DFT results

Compound; Space group; System; Theory; Remark; Result
hydrolysis of the Si-Si bond in Si(SiH3)(OH)2-SiH3 (a cluster model of silicon) in aqueous solution; -; 3 additional explicit water molecules, pure water, direct pathway without an adduct; ωB97M-V/SMD//B3LYP-D4; this method missed its lab check; "G(reactant complex) − G(separated reactants) at 25 °C 10.6 kJ/mol; free-energy barrier from the infinitely separated reactants to the first TS at 25 °C (Si–O bond formation, Si–Si bond rupture and H transfer) 86.9 kJ/mol; G(intermediate) − G(separated reactants) at 25 °C (bond broken, new group on the center) 72.7 kJ/mol; G_rel of the 2nd TS (H transfer, 25 °C, reference: reactants at infinite separation) 73.2 kJ/mol; G_rel of the product complex (25 °C, reference: infinitely separated reactants) -100.4 kJ/mol"
Ni; Fm-3m; interstitial N, ferromagnetic, under 1 bar of N2, if no compound forms; r2SCAN on rescaled RPBE geometries; "the same calculation in RPBE missed its lab check on heats of solution; this functional tends to overestimate metals' moments"; "log10 of the nitrogen solubility (atoms per host atom) at 100 °C -20.0; log10 of the nitrogen solubility (atoms per host atom) at 400 °C -13.1; log10 of the nitrogen solubility (atoms per host atom) at 800 °C -9.8"
the reaction Nb(CO)4* → Nb(CO)3* + CO* on Si-terminated NbSi2(10-12); -; -; RPBE//rev-vdW-DF2; "this method puts whole depositions too far uphill; the surface itself rearranges"; reaction energy E_rxn, non-interacting separate adsorbates -0.79 eV
amorphous In-Ga-Zn oxide (In:Ga:Zn = 1:4:1); -; "In atom (neighbours O at 2.09, 2.14, 2.24, 2.25, 2.37 and 2.39 Å; nearest metal Ga at 3.14 Å; 4.68 Å from the defect) at an O vacancy (charge +1; the missing O was bonded to 1 In, 2 Ga and 1 Zn; nearest metals Ga at 1.8 Å, In at 2.3 Å, Zn at 2.7 Å, Ga at 2.8 Å and Zn at 3.2 Å)"; LAK on r2SCAN geometries; "a learned potential made the glass; this form is never the stable one in HSE06"; "Ns↑ − Ns↓ in the atom's PAW sphere 0.003 electrons; on-site p spin magnetisation within the PAW radius 0.000 electrons; d component of the site-projected spin magnetisation (PAW sphere) 0.000 electrons"
a-HfO2 (6.7 OH/nm²); -; "reaction [C5H7O2]* + Hf(OtBu)4 → OtBu* + [C5H7O2]Hf(OtBu)3* (Hf(OtBu)4 = tetrakis(tert-butoxo)hafnium) at a full inhibitor layer of acetylacetone (enol) (bound by Hacac + OH* → C5H7O2* + H2O; 3.3 per nm²), 1.19 nm² supercell, gas pressure 10 Pa"; transition-state theory on ωB97M-V//r2SCAN+rVV10; "not checked against measurements; a higher saddle may lie on the way; a product has no bond to the surface, and might desorb; an unconfirmed saddle; one patch of a glass that a learned potential made; with estimated vibrations"; log10(k_rev/s⁻¹) at 250 °C -16.5
a-Al2O3 (7.2 OH/nm²); -; "reaction O-H* + Ru(tmm)(CO)3 → O-Ru(CO)3(tmm·H)* (Ru(tmm)(CO)3 = tricarbonyl(trimethylenemethane)ruthenium) at a full inhibitor layer of aniline (bound by aniline + OH* → C6H6N* + H2O; 4.5 per nm²), less one molecule per cell,, 1.11 nm² supercell, gas pressure 10 Pa"; transition-state theory on ωB97M-V//r2SCAN+rVV10; "not checked against measurements; a surface atom is drawn up, over an unknown barrier; from a constrained structure, not a true saddle; one patch of a glass that a learned potential made; the slab has a lower form; with estimated vibrations"; log10(k/s⁻¹) from the adsorbed state at 250 °C -23.5
O interstitial in amorphous In-Ga-Zn-O (In:Ga:Zn = 2:3:1); -; at a site where it rests at charge 0 as a peroxide ion, with O bonded to Ga at 1.94 Å, In at 2.25 Å, Ga at 2.29 Å, and O bonded to In at 2.21 Å, In at 2.35 Å; HISS; "a learned potential made the glass; not checked against measurements, and a related check on crystals missed; a single hole may be bound too weakly; one site in one model; a lower form of another sort isn't counted"; "trap depth Ec − Et (0/−) 0.82 eV; trap depth Ec − Et (−/2−) 2.01 eV; trap level Et − Ev (0/−) 2.65 eV; trap level Et − Ev (−/2−) 1.46 eV"
removal of a neutral CO fragment from FeBr2(CO)2⁺ in vacuum to leave FeBr2(CO)⁺; -; -; ωB97M-V//ωB97X-D3(BJ); "not checked against measurements; a ground state's spin is unsure"; ΔE_diss(0 K) 0.94 eV
Nb2N; #162; Ru_Nb, chemical-potential range limited by precipitation of the pure elements or by vacancies forming spontaneously, without other compounds as competing phases; RPBE on r2SCAN geometries; not checked against measurements; "solution energy of Ru under Nb-rich conditions, relative to bulk Ru 2.02 eV; solution energy of Ru under N-rich conditions, relative to bulk Ru 0.80 eV"
Mg; Im-3m; -; r2SCAN meta-GGA; "not checked against measurements; the lattice has imaginary phonons at 295 K in one or more functionals"; "G/A (ballistic) across (001) 0.801 ×10¹⁵ S/m²; G/A (ballistic) across (110) 0.822 ×10¹⁵ S/m²; G/A (ballistic) across (111) 0.832 ×10¹⁵ S/m²; orientation-averaged ballistic conductance per unit area 0.825 ×10¹⁵ S/m²"
Al(C2H5)2* + Ta(CH3)3Cl2* -> Al(C2H5)2Cl* + Ta(CH3)3Cl* on Al-terminated Al3Ta (110); -; -; harmonic transition-state theory on optB88-vdW//rev-vdW-DF2; "the same calculation in rev-vdW-DF2 missed its lab check on barriers; an adsorbed state has a lower form, perhaps behind a barrier; a lower minimum lies just before the saddle"; "log10(kf/s⁻¹) at 200 °C, per site at unit coverages 13.0; log10(kf/s⁻¹) at 300 °C, per site at unit coverages 13.1; log10(kf/s⁻¹) at 400 °C, per site at unit coverages 13.1"
α-cristobalite SiO2(101) at a coverage of 4.9 NH2 nm⁻²; -; "band of the rock of NH2 bonded to Si (mixed with the motion of the slab's own bonds; 3 modes per cell) at the reacting site before the step N-H* + Hf(NEtMe)4 → N-Hf(NEtMe)3* + HNEtMe, 1.6 nm² per periodic cell"; DFT (PBEsol); "such values missed their lab check in r2SCAN+rVV10; one of several forms of this termination"; intensity-weighted mean harmonic frequency 916 cm^-1
N vacancy near the h-BN/monolayer MoS2 interface; -; 1.8 Å into the h-BN from interface 1, total charge +2, reaction: H in the N vacancy → the vacancy + H on a nearby anion; r2SCAN+rVV10; "one path at one site in one model; more than one step, with one saddle converged; only H's modes are counted; not checked against measurements"; "ZPE correction to Ea,fwd with ordinary hydrogen (protium) -0.084 eV; change in forward barrier height due to zero-point energy, deuterated -0.060 eV; ΔZPE of the reverse barrier with hydrogen -0.189 eV; change in reverse barrier height due to zero-point energy, D case -0.134 eV; zero-point energy contribution to ΔE of reaction, with hydrogen 0.105 eV; ΔE_ZPE (reaction, D) 0.074 eV"
clean Cu(111) surface; -; "bis(ethylcyclopentadienyl)ruthenium adsorbed on a full inhibitor layer of pivalic acid (bound by tBuCOOH → C5H9O2* + ½ H2; 3.4 per nm²), in-plane cell area 1.48 nm²"; transition-state theory on optB88-vdW//r2SCAN+rVV10; "not checked against measurements; with estimated vibrations"; "150 °C rate constant for desorption as the intact molecule, as log10(k/s⁻¹) 10.9; 250 °C rate constant for desorption as the intact molecule, as log10(k/s⁻¹) 12.4"
the reaction MoH2Cp2* → MoH2(cyclo[CCHCHCHCH])(Cp)* + H* on Mo(110) precovered with 11.4 H per nm²; -; 1.75 nm² cell; r2SCAN+rVV10//rev-vdW-DF2; "the same calculation in rev-vdW-DF2 missed its lab check on clean surfaces' barriers; the barrier may be far too high, as the path may not begin at the reactant's lowest pose"; saddle-point energy with respect to the gaseous reactant -2.75 eV
BH2Cl(ads) → BHCl(ads) + H(ads) on the Rh(211) surface; -; -; rev-vdW-DF2; not checked against measurements; reaction energy E_rxn, non-interacting separate adsorbates -0.35 eV
gaseous SnCl3(NSi2H6); -; name: trichloro(disilylamido)tin; B2GP-PLYP-D3(BJ)//ωB97X-D3(BJ); not checked against measurements; "VIE 10.10 eV; vertical electron affinity (VEA) 0.93 eV; EA_ad 2.25 eV; anion VDE 3.71 eV"
Ru(0001) with 4.0×10¹⁴ Cl/cm² on its terrace; -; etch step *RuOCl2 + *Cl → RuOCl3(g) (the Ru is an adatom, and takes Cl from the terrace), 1.01 nm² slab cell; RPBE//r2SCAN+rVV10; "not checked against measurements; the open-shell product is less sure; the saddle may be that of another motion"; overall energy barrier, desorption included (largest energy rise from any state to any later state) 3.35 eV
wurtzite CdSe; -; As_Cd; DD-RSH-CAM; spin-orbit coupling matters here, and is left out; "trap level Et − Ev (+/0) 1.87 eV; trap depth Ec − Et (+/0) 0.23 eV"
α-Si3N4; -; Sb_Si, Wyckoff 6c, CN = 4 (N), d_avg = 1.74 Å; HSE06 hybrid DFT; this charge state isn't settled; "d_min(Sb–N), q = +1 1.91 Å; Sb dopant offset from the lattice site at q = +1 0.09 Å; d_min(Sb–N), q = -1 2.06 Å; Sb dopant offset from the lattice site at q = -1 1.69 Å; d_min(Sb–N), q = -2 2.06 Å; Sb dopant offset from the lattice site at q = -2 1.75 Å"
LuSi; #63; single-crystalline, specularity parameter p = 0, average over crystal orientations; r2SCAN + a Boltzmann size-effect model; "not checked against measurements; its bulk resistivity comes from a calculation that missed its lab check"; "square-wire resistivity at 295 K and 5 nm linewidth 95.4 uOhm cm; square-wire resistivity at 295 K and 10 nm linewidth 62.5 uOhm cm; square-wire resistivity at 295 K and 20 nm linewidth 46.1 uOhm cm; square-wire resistivity at 295 K and 50 nm linewidth 36.7 uOhm cm"
gas-phase reaction Zn(iPr)Cl → ZnCl + iPr; -; -; r2SCAN-D4//PBE0-D3(BJ); the same calculation in ωB97M-V missed its lab check; ΔH_diss(298 K) of the bond 245.7 kJ/mol
AuAl; #11; off-center Cl on Au's site, Au site at Wyckoff position 2e, nearest neighbor is Al at 2.59 Å, cell angle β = 92°; PBEsol + defect scattering theory; not checked against measurements; Δρ0,avg/c in the dilute limit 21.9 μΩ cm per at.%
vacant O site near the junction of Si4O5N2 with the (001) surface of Si; -; 0.8 Å into the amorphous Si4O5N2 from interface 1, total charge 0, reaction: among the atoms of Si-Si + H2, a step that breaks H-H and forms Si-H and Si-H; r2SCAN + transition-state theory with a kT/h prefactor; "one path at one site in one model; a more direct path may be much lower; not checked against measurements"; "log10 of the forward rate constant (s⁻¹) from the ZPE-corrected barrier at 125 °C 4.7; log10 of the forward rate constant (s⁻¹) from the ZPE-corrected barrier at 400 °C 8.3; decadic logarithm of the ZPVE-corrected rate constant of the reverse reaction in s⁻¹ at 125 °C -20.9; decadic logarithm of the ZPVE-corrected rate constant of the reverse reaction in s⁻¹ at 400 °C -6.8"